First-principles data

Calculations on orthorhombic barium samarium zinc oxide (BaSm2ZnO5) (Pnma, orthorhombic) with revPBE yield an electronic permittivity of 4.62. With HSEsol, we obtain for celestine (SrSO4) an electronic permittivity of 2.66. With GGA-PBEsol, we obtain for ilmenite MgTiO3 an electronic permittivity of 4.75. Calculations on Sr2Nb2O7 (Cmc21) with HSEsol yield an electronic permittivity of 4.17.